DFT results

first transition state (TS1) in the aqueous reaction of F⁻ with Si(OH)3-N(CH3)SiH3 (SiCN model cluster, Si-N scission), 3 further explicit waters, etchant at 1 mol/L, associative path; at this point: Si-F forms by ωB97M-V/SMD//B3LYP-D4 => Si-N Wiberg bond order (bond to the leaving group) 0.73, partial charge on the central Si from IAO population analysis 1.85 e, leaving N atom charge (IAO) -1.02 e, bond order (Wiberg) of the nascent Si–F bond 0.21
fourth transition state in the aqueous cleavage of the Si-N bond of SiF3-NHSiH3 (a cluster model of silicon nitride) by acid hydrolysis with H3O⁺, 2 further explicit waters, etchant at 1 mol/L, associative path; at this point: Si-O breaks and H transfer by ωB97M-V/SMD//B3LYP-D4 => Si-N Wiberg bond order (bond to the leaving group) 0.49, partial charge on the central Si from IAO population analysis 1.99 e, leaving N atom charge (IAO) -0.93 e
the sixth intermediate in the aqueous cleavage of the Si-N bond of Si(NH2)2(OH)-NH2 (a cluster model of silicon nitride) by HF with H3PO4, 3 further explicit waters, etchant at 1 mol/L, its parts already together, associative path; at this point: adduct by ωB97M-V/SMD//B3LYP-D4 => Si-N Wiberg bond order (bond to the leaving group) 0.47, partial charge on the central Si from IAO population analysis 1.83 e, leaving N atom charge (IAO) -0.76 e, Wiberg bond order of the new Si–F bond 0.50
transition state 1 of the Si(NH2)3-NH2 + OH⁻ reaction in water (Si-N cleavage, silicon nitride cluster model), 1 further explicit water, etchant at 1 mol/L, associative path; at this point: Si-O forms by ωB97M-V/SMD//B3LYP-D4 => Si-N Wiberg bond order (bond to the leaving group) 0.76, partial charge on the central Si from IAO population analysis 1.70 e, leaving N atom charge (IAO) -1.06 e, bond order (Wiberg) of the nascent Si–O bond 0.19
ninth intermediate in the aqueous cleavage of the Si-N bond of Si(NH2)3-N(SiH3)2 (a cluster model of silicon nitride) by HF with H3PO4, 3 further explicit waters, etchant at 1 mol/L, its parts already together, associative path; at this point: adduct by ωB97M-V/SMD//B3LYP-D4 => Si-N Wiberg bond order (bond to the leaving group) 0.46, partial charge on the central Si from IAO population analysis 1.77 e, leaving N atom charge (IAO) -1.10 e
first intermediate in the aqueous cleavage of the Si-N bond of Si(NHSiH3)F2-NHSiH3 (a cluster model of silicon nitride) by two HF, 3 further explicit waters, etchant at 1 mol/L, its parts already together, associative path; at this point: adduct by ωB97M-V/SMD//B3LYP-D4 => Si-N Wiberg bond order (bond to the leaving group) 0.68, partial charge on the central Si from IAO population analysis 1.90 e, leaving N atom charge (IAO) -1.15 e
the transition state in the aqueous cleavage of the Si-N bond of Si(CH3)3-NHSiH3 (a cluster model of SiCN) by H3PO4 with H3O⁺, 3 further explicit waters, etchant at 1 mol/L, its parts already together, direct path with no adduct; at this point: Si-O forms, Si-N breaks and H transfer by ωB97M-V/SMD//B3LYP-D4 => Si-N Wiberg bond order (bond to the leaving group) 0.17, partial charge on the central Si from IAO population analysis 1.50 e, leaving N atom charge (IAO) -0.98 e, bond order (Wiberg) of the nascent Si–O bond 0.48
third transition state in the aqueous cleavage of the Si-N bond of Si(NHSiH3)F2-NHSiH3 (a cluster model of silicon nitride) by F⁻ with NH4⁺, 3 further explicit waters, etchant at 1 mol/L, its parts already together, associative path; at this point: Si-O forms by ωB97M-V/SMD//B3LYP-D4 => Si-N Wiberg bond order (bond to the leaving group) 0.48, partial charge on the central Si from IAO population analysis 1.93 e, leaving N atom charge (IAO) -0.93 e, bond order (Wiberg) of the nascent Si–O bond 0.10
transition state 1 of the aqueous Si(NH2)2(OH)-NHSiH3 + HF reaction (Si-N cleavage, silicon nitride cluster model), no further explicit waters, etchant at 1 mol/L, associative path; at this point: Si-F forms by ωB97M-V/SMD//B3LYP-D4 => Si-N Wiberg bond order (bond to the leaving group) 0.76, partial charge on the central Si from IAO population analysis 1.82 e, leaving N atom charge (IAO) -1.20 e, bond order (Wiberg) of the nascent Si–F bond 0.15
fifth intermediate in the aqueous cleavage of the Si-N bond of Si(NH2)F2-N(SiH3)2 (a cluster model of silicon nitride) by water (helped by NH3), 3 further explicit waters, etchant at 1 mol/L, associative path; at this point: adduct by ωB97M-V/SMD//B3LYP-D4 => Si-N Wiberg bond order (bond to the leaving group) 0.58, partial charge on the central Si from IAO population analysis 1.83 e, leaving N atom charge (IAO) -1.32 e
second intermediate (IM2) in Si-N bond cleavage by HF(aq) in silicon nitride modeled as the cluster Si(NH2)2(OH)-NHSiH3, 6 further explicit waters, etchant at 1 mol/L, associative path; at this point: adduct by ωB97M-V/SMD//B3LYP-D4 => Si-N Wiberg bond order (bond to the leaving group) 0.76, partial charge on the central Si from IAO population analysis 1.76 e, leaving N atom charge (IAO) -1.18 e
second transition state in the aqueous cleavage of the Si-N bond of Si(OSi(OH)3)(OH)2-NHSiH3 (a cluster model of nitride with silica on it) by OH⁻ with N(CH3)4⁺, 3 further explicit waters, etchant at 1 mol/L, its parts already together, associative path; at this point: H transfer by ωB97M-V/SMD//B3LYP-D4 => Si-N Wiberg bond order (bond to the leaving group) 0.50, partial charge on the central Si from IAO population analysis 1.83 e, leaving N atom charge (IAO) -1.08 e